Computed values

[DFT (LDA)] B2NP (space group P-6m2, no. 187): lowest zone-centre optic mode frequency (negative when imaginary) = -211.5 1/cm
[rigid-ion Morse (force field)] ordered Ba0.5Ca0.5TiO3 (space group I-42m, no. 121) (remark: doubtful): lowest zone-centre optic mode frequency (negative when imaginary) = 45.55 1/cm
[DFT-PBEsol] Co2HfSi2 (space group I4/mmm), +1.6% uniaxial strain along [001]: lowest zone-centre optic mode frequency (negative when imaginary) = 140.7 1/cm
[DFT (LDA)] Hg3S2Te (space group I4/mmm, no. 139): lowest zone-centre optic mode frequency (negative when imaginary) = 26.71 1/cm
[DFT-PBE] Hf3PtS8 (space group R-3m, no. 166): lowest zone-centre optic mode frequency (negative when imaginary) = -77.96 1/cm
[DFT-PBE] hcp elemental magnesium (space group P6_3/mmc, no. 194): lowest zone-centre optic mode frequency (negative when imaginary) = 126.6 1/cm
[DFT (LDA)] PbSnSSe (space group Pmm2, no. 25), (001)-plane biaxial strain: -2.25%, cell clamped out of plane: lowest zone-centre optic mode frequency (negative when imaginary) = 47.04 1/cm
[SevenNet-l3i5 (machine-learned potential)] Ni4Cd3Si3 (space group Pm): lowest zone-centre optic mode frequency (negative when imaginary) = 61.82 1/cm